Computed values

We ran r2SCAN meta-GGA on Co$_4$Au$_2$Si$_7$ (C2/m, No. 12) and found that its principal component of the electric field gradient at the gold site is -31.7 ×10²¹ V/m², its asymmetry parameter η of the Au EFG tensor is 0.90, its unsigned quadrupole coupling constant (QCC) of Au is 419 MHz and its maximum gold nuclear quadrupole resonance (NQR) frequency is 236 MHz.
When Ir$_2$MnGa (P4/mmm, No. 123) is calculated with r2SCAN meta-GGA, the principal component of the electric field gradient at the iridium site is -1.35 ×10²¹ V/m², the asymmetry parameter η of the Ir EFG tensor is 0.48, the unsigned quadrupole coupling constant (QCC) of Ir is 26.6 MHz and the maximum iridium nuclear quadrupole resonance (NQR) frequency is 13.8 MHz.
We ran r2SCAN meta-GGA on Na17Ba14CaN6 (P-1) and found that its principal component of the electric field gradient at the calcium site is -0.18 ×10²¹ V/m², its asymmetry parameter η of the Ca EFG tensor is 0.81, its unsigned quadrupole coupling constant (QCC) of Ca is 0.180 MHz and its maximum calcium nuclear quadrupole resonance (NQR) frequency is 0.036 MHz.
We ran r2SCAN meta-GGA on RhPtAl (I4mm, No. 107) and found that its principal component of the electric field gradient at the platinum site is 4.35 ×10²¹ V/m² and its asymmetry parameter η of the Pt EFG tensor is 0.00.
We ran r2SCAN meta-GGA on Mg$_6$Pd$_2$Au (P4$_2$/mnm, No. 136) and found that its principal component of the electric field gradient at the gold site is 11.4 ×10²¹ V/m², its asymmetry parameter η of the Au EFG tensor is 0.07, its unsigned quadrupole coupling constant (QCC) of Au is 150 MHz and its maximum gold nuclear quadrupole resonance (NQR) frequency is 75.1 MHz.
We ran r2SCAN meta-GGA on Pt$_2$AuS$_4$ (P2/m, No. 10) and found that its principal component of the electric field gradient at the gold site is -23.8 ×10²¹ V/m², its asymmetry parameter η of the Au EFG tensor is 0.80, its unsigned quadrupole coupling constant (QCC) of Au is 315 MHz and its maximum gold nuclear quadrupole resonance (NQR) frequency is 174 MHz.
We ran r2SCAN meta-GGA on LaZrIr (P4/nmm, No. 129) and found that its principal component of the electric field gradient at the lanthanum site is 5.93 ×10²¹ V/m² and its maximum lanthanum nuclear quadrupole resonance (NQR) frequency is 6.33 MHz.
When U$_2$PtCu$_3$Si$_4$ (P$\bar{4}$m2, No. 115) is calculated with r2SCAN meta-GGA, the principal component of the electric field gradient at the platinum site is -13.4 ×10²¹ V/m² and the asymmetry parameter η of the Pt EFG tensor is 0.00.
When Rb$_4$IrO$_4$ (I4/m, No. 87) is calculated with r2SCAN meta-GGA, the principal component of the electric field gradient at the iridium site is 53.1 ×10²¹ V/m² and the asymmetry parameter η of the Ir EFG tensor is 0.00.
We ran r2SCAN+U on HgIn$_2$NpCl$_6$ (R3, No. 146) and found that its principal component of the electric field gradient at the mercury site is -2.63 ×10²¹ V/m², its asymmetry parameter η of the Hg EFG tensor is 0.00, its unsigned quadrupole coupling constant (QCC) of Hg is 24.6 MHz and its maximum mercury nuclear quadrupole resonance (NQR) frequency is 12.3 MHz.
When ThOsH$_6$ (R$\bar{3}$m, No. 166) is calculated with r2SCAN meta-GGA, the principal component of the electric field gradient at the osmium site is -2.50 ×10²¹ V/m² and the asymmetry parameter η of the Os EFG tensor is 0.00.
We ran r2SCAN meta-GGA on Pt$_2$AgB (R$\bar{3}$m, No. 166) and found that its principal component of the electric field gradient at the platinum site is -3.86 ×10²¹ V/m² and its asymmetry parameter η of the Pt EFG tensor is 0.00.